amorphous SiCN:H with a hydrogen content of 39 at.% (simulation cell Si36N22C28H54), one Xe atom, at one cell's lowest site, centred 2.11 Å from the nearest atom of the undisturbed glass, closest contact Xe to H 2.76 Å
functional: PBE0-D3(BJ) on r2SCAN+rVV10 geometries
remark: not checked against measurements; the glass is a bond-switching model
incorporation energy E_inc (free-gas reference, negative means bound): 0.09 eV

θ-CuAl2(001) (Al-term.) + 1 C(ads) per cell, 144 Å² surface cell
functional: DFT-r2SCAN
mean Al-C bond length between added atoms and substrate: 2.05 Å
mean Cu-C bond length between added atoms and substrate: 2.03 Å